At the r²SCAN+rVV10 level, Cu3SI (P21, #4) shows a bulk modulus of 34 GPa.